Computed values

GGA-PBEsol predicts that trigonal CN5V6 (space group P-3m1, #164) has a density of states within about 0.4 eV of the Fermi level of 0.763 states/eV per atom, a shear modulus (Hill average) of 189.0 GPa, a Young's modulus (Hill average) of 478.1 GPa, an elastic constant C11 of 583.0 GPa, an elastic constant C12 of 198.4 GPa and an elastic constant C13 of 234.0 GPa.

r²SCAN gives CaTe (space group Pm-3m) (at 1.5 GPa) an enthalpy relative to the NiAs type structure of 298.0 meV/atom.

HSE predicts that monoclinic C3N6Y2 (space group C2/m, #12) (biaxial ε_∥ = -4.5%, (001) plane) has a longest distance from C to its first shell of neighbours of 1.238 Å and a strain normal to the (001) plane of 1.713 %.

HSE gives hexagonal PtRhZr (space group P63/mmc, #194) an energy of formation of -1.1 eV/atom.

HSE predicts that rhombohedral AlCl6V (space group R-3, #148) has a net moment of 0.2 μB/atom.

GGA-PBEsol predicts that SiO2 (space group C2) (+1.5% uniaxial strain along [100], other dimensions held) has a static permittivity of 3. Experiment gives unstrained SiO2 (phase not stated) a static permittivity of 3.9.

DD-r²SCANH gives zinc-blende Si0.5Ge0.5 (under uniaxial strain of +1.5% in the [110] direction) a theoretical band gap of 1.0 eV. Experimentally, Si0.5Ge0.5 (alloy, amorphous) has an optical gap of 1.45 eV (film, hydrogenated a-Si,Ge:H, about 50 at.% Ge, glow discharge, Tauc plot).

GGA-PBEsol gives PdNi2Ge4 (space group R-3m) a density of states within about 0.2 eV of the Fermi level of 0.341 states/eV per atom.

AM05 gives YAu2Ga3 (space group P6/mmm) a volume of 18 Å³/atom.

rVV10 gives trigonal Ge2SeSnTe2 (space group P3m1, #156) a lowest optical phonon at the zone centre (negative if imaginary) of 47.61 cm⁻¹.

SG4 predicts that tetragonal AlInPSb (space group P-4m2, #115) (remark: without LO-TO splitting) has a top optical phonon of 370 cm-1.

HSE03 gives BaIrSiO6 (space group P312) (-1% uniaxial strain along [11-20]) (remark: doubtful) a theoretical band gap of 0.7 eV.

HSE predicts that tetragonal LiNPdSr2 (space group P4/mmm, #123) (remark: without LO-TO splitting) has a top optical phonon of 549 cm-1.

r²SCAN+D3(BJ) gives orthorhombic AtO2Sb (space group Cmcm, #63) (biaxially strained by +2% in the (001) plane, cell otherwise fixed) a mean distance to the nearest neighbour of 2.317 Å, a shortest distance from Sb to its first shell of neighbours of 1.976 Å and a longest distance from Sb to its first shell of neighbours of 2.109 Å.

r²SCAN gives orthorhombic Mg2Se3Sr (space group Immm, #71) a volume of 24 Å³/atom.

HSE gives tetragonal P2ScTi (space group I41/amd, #141) (in the unit cell of ScHfP2) a density of states within about 0.2 eV of the Fermi level of 0.415 states/eV per atom.